First-principles data

| Formula | Theory | Remark | Result |
|---|---|---|---|
| fcc Cu (100)/tetragonal Ba2ZnN2 (001) stack | r2SCAN+rVV10 | this method failed a lab check: work of separation | interface separation energy 1.05 J/m^2 |
| cubic HfC (100)/cubic TaN (100) stack | r2SCAN+rVV10 | - | interface separation energy 1.88 J/m^2; shortest nearest-neighbour distance across the interface 2.04 Å; work function of HfC minus that of TaN 1.12 eV |
| tetragonal MoO2 (100)/tetragonal Sr4P2O (001) stack, fit 4 | r2SCAN+rVV10 | this method failed a lab check: work of separation | interface separation energy 1.08 J/m^2 |
| cubic PbSe (100)/tetragonal BaTiO3 (100) stack | r2SCAN+rVV10 | - | interface separation energy 0.597 J/m^2; shortest nearest-neighbour distance across the interface 2.57 Å; interface dipole -0.131 eV |
| orthorhombic RuSb2 (010)/tetragonal InGaP2 (100) [zincblende (110)] stack, fit 3 | r2SCAN+rVV10 | - | interface separation energy 1.44 J/m^2; shortest nearest-neighbour distance across the interface 2.45 Å; interface dipole -0.342 eV |
| I4/mmm Nd2O2Te(103) on I4/mmm Dy2O2Te(103) | r2SCAN+rVV10 | - | interface separation energy 1.90 J/m^2; shortest nearest-neighbour distance across the interface 2.22 Å; interface dipole -0.359 eV |
| fcc Cu (100)/tetragonal ZnSnAs2 (100) stack | r2SCAN+rVV10 | this method failed a lab check: work of separation | interface separation energy 1.88 J/m^2 |
| rhombohedral Al2O3 (01-12)/tetragonal CuGaSe2 (101) stack | r2SCAN+rVV10 | - | interface separation energy 0.445 J/m^2; shortest nearest-neighbour distance across the interface 1.92 Å; interface dipole -0.529 eV |
| face-centered cubic Ag (111)/grossite CaAl4O7 (100) stack, fit 2 | r2SCAN+rVV10 | this method failed a lab check: work of separation | interface separation energy 0.591 J/m^2 |
| I4/mmm NbPd3(101) on I4/mcm Ta2Si(101) | r2SCAN+rVV10 | - | interface separation energy 4.52 J/m^2; shortest nearest-neighbour distance across the interface 2.39 Å; work function of NbPd3 minus that of Ta2Si 0.410 eV |
| face-centered cubic Au (111)/cubic ZnTe (110) stack | r2SCAN+rVV10 | this method failed a lab check: work of separation | interface separation energy 0.870 J/m^2 |
| hexagonal NbSe2 (0001)/monoclinic ZnV2O6 (001) stack, fit 3 | r2SCAN+rVV10 | this method failed a lab check: work of separation | interface separation energy 0.272 J/m^2 |